Simulation summary

RPBE//rev-vdW-DF2 gives SiH3CH3 on the Si-terminated CoSi2(111) surface bearing 1.3 N,N′-diisopropylacetamidinate ligands per nm² (1.49 nm² cell, iPr-amd: N,N'-diisopropylacetamidinate) (remark: the same calculation in rev-vdW-DF2 missed its lab check on clean surfaces) an adsorption energy (negative if bound) of 0.17 eV.